Simulation summary

compound	space group	functional	remark	bulk modulus divided by modulus of rigidity	longitudinal elastic wave velocity (vl) [km s⁻¹]	sound velocity vT (shear mode) [km s⁻¹]	average elastic wave velocity vm [km s⁻¹]	ΘD [K]	minimum lattice thermal conductivity [W/(m·K)]
TaFe₂B	Cmcm, no. 63	DFT-r2SCAN	metallic, and in good metals electrons carry most of the heat	1.48	6.32	3.77	4.17	558	1.6